aminated monoclinic HfO2(001), with 3.8 bridging NH2 and 3.8 bridging OH per nm², recoil ejection of OH from the surface, kick along the outward normal to the group OH as a whole, which has 2 O-Hf bonds to the surface and whose O lies 1.69 Å below the highest atom, 1.06 nm² cell at 0 K, one trajectory after a recoil of 8.422 eV by r2SCAN molecular dynamics => OH height at 51.53 fs relative to its initial position 3.50 Å, OH height at 63.35 fs relative to its initial position 4.03 Å, OH height at 75.2 fs relative to its initial position 4.53 Å